Calculated properties

Crystal  Space group  observed  Theory  Result
tetragonal KN3  I4/mcm  electronic permittivity = 2.3, size of the birefringence = 0.14 (at 589 nm, approximate value)  HSE06  optical permittivity ε$_{opt}$ 2.47; n 1.57; birefringence 0.227; reflectivity below the band gap 0.049; clamped-ion polarisability 5.11 Å³ per formula unit
BaTiGe$_3$O$_9$  P$\bar{6}$c2  BaTiGe3O9 (hexagonal, benitoite-like superstructure): refractive index = 1.838 (single crystal, at 589 nm, in the basal plane, 298 K, quenched)  r2SCAN  optical permittivity ε$_{opt}$ 3.42; ionic contribution to the dielectric constant 9.24; n 1.85; birefringence 0.072; reflectivity below the band gap 0.089; clamped-ion polarisability 21.9 Å³ per formula unit
Ba2ZrSe2S2  I4/mmm  -  r²SCAN and r²SCAN+rVV10  optical permittivity ε$_{opt}$ 6.99; ionic contribution to the dielectric constant 24.1; n 2.64; birefringence 0.088; reflectivity below the band gap 0.204; clamped-ion polarisability 32.2 Å³ per formula unit
KCoO2  I-42d  -  r²SCAN+U and HSE06  optical permittivity ε$_{opt}$ 4.41; ionic contribution to the dielectric constant 19.0; n 2.10; birefringence 0.070; reflectivity below the band gap 0.126; clamped-ion polarisability 7.51 Å³ per formula unit
NZP (sodium dizirconium tris(phosphate))  -  -  HSE06  optical permittivity ε$_{opt}$ 2.72; n 1.65; birefringence 0.003; reflectivity below the band gap 0.060; clamped-ion polarisability 22.3 Å³ per formula unit
RbSb$_2$  C2/m  -  r²SCAN and r²SCAN+rVV10  optical permittivity ε$_{opt}$ 8.00; ionic contribution to the dielectric constant 2.84; n 2.83; birefringence 0.914; reflectivity below the band gap 0.228; clamped-ion polarisability 20.1 Å³ per formula unit
Nd3NiAlS7  P63  -  r²SCAN and HSE06  optical permittivity ε$_{opt}$ 6.34; ionic contribution to the dielectric constant 8.30; n 2.52; birefringence 0.021; reflectivity below the band gap 0.186; clamped-ion polarisability 40.0 Å³ per formula unit
BaCaVO(PO$_4$)$_2$  P2$_1$/c  -  r²SCAN+U and HSE06  optical permittivity ε$_{opt}$ 2.98; ionic contribution to the dielectric constant 7.18; n 1.73; birefringence 0.024; reflectivity below the band gap 0.071; clamped-ion polarisability 17.3 Å³ per formula unit
BiMg$_2$AlO$_6$  R3  -  r2SCAN  optical permittivity ε$_{opt}$ 4.24; ionic contribution to the dielectric constant 7.71; n 2.06; birefringence 0.022; reflectivity below the band gap 0.120; clamped-ion polarisability 13.1 Å³ per formula unit
SmZnPO  R$\bar{3}$m  -  r2SCAN  optical permittivity ε$_{opt}$ 7.79; ionic contribution to the dielectric constant 9.93; n 2.79; birefringence 0.158; reflectivity below the band gap 0.223; clamped-ion polarisability 11.4 Å³ per formula unit
CuFe$_2$(P$_2$O$_7$)$_2$  P2$_1$/c  -  r²SCAN+U and HSE06  optical permittivity ε$_{opt}$ 2.96; ionic contribution to the dielectric constant 4.34; n 1.72; birefringence 0.016; reflectivity below the band gap 0.070; clamped-ion polarisability 25.3 Å³ per formula unit
Ho$_3$GaO$_6$  Cmc2$_1$  -  r2SCAN  optical permittivity ε$_{opt}$ 3.86; ionic contribution to the dielectric constant 9.37; n 1.97; birefringence 0.039; reflectivity below the band gap 0.106; clamped-ion polarisability 15.1 Å³ per formula unit